Within r2SCAN meta-GGA, S segregant at the N-terminated Cu(111)/TiN(111) coincidence interface (most stable solute position, Γ = 1/0.66 atoms/nm², 4:3 interface supercell, twisted by 30°, TiN lattice strained -2.4% and -2.4%) (remark: an idealized interface, with no sites tried inside the TiN) is found to have a d$_{min}$(S-Cu) at the S solute of 2.26 Å, a d$_{min}$(S-N) at the S solute of 2.40 Å, a Bader partial charge of the S impurity atom of -0.68 e and a Voronoi volume of the S solute of 11.2 Å³.
S at the Σ5 (001) twist grain boundary in fcc Cu (most stable site, one solute atom per 0.64 nm²) was studied in r2SCAN meta-GGA, where its d$_{min}$(S-Cu) at the S solute equals 2.32 Å, its Bader partial charge of the S impurity atom equals -0.78 e and its Voronoi volume of the S solute equals 11.9 Å³.